Computed values

formula; space group; method; remark; mixing energy relative to ZrSnPtS6 and ZrSnPtSe6 in the Cm structure [meV per atom]
ZrSnPtSe4S2; Cm, #8; MACE-MPA-0 (machine-learned potential); doubtful: it includes the strain energy of another functional's geometry; -5.956